Calculated properties

Formula  Case  Theory  Remark  Energy relative to AbBcBbA BaAcAaB stacking [meV per unit cell]  Vertical distance between the nearest atomic planes of adjacent layers [Å]
antiparallel bilayer of WSi2N4 on MoSi2N4 in AbBcBbA CbBaBbC stacking  stacking written from the bottom layer up, anion sites capitalized, lattice mismatch fully accommodated by strain  optB86b-vdW  not checked against measurements; sensitive to the choice of valence shells  38.40  3.111
antiparallel bilayer of WSi2N4 in AbBcBbA AcCbCcA stacking  stacking listed bottom to top, anions in uppercase  optB86b-vdW  not checked against measurements; sensitive to the choice of valence shells  75.76  3.451